First-principles data

Cd₂Zn₂Mn₃Sc₂ in Fmm2, no. 42 by HISS (remark: doubtful: it includes the strain energy of another functional's geometry) → energy relative to the composition-weighted average of Sc₂Mn₃Zn₄ and Sc₂Mn₃Cd₄ in their Fmmm forms 431.4 meV per atom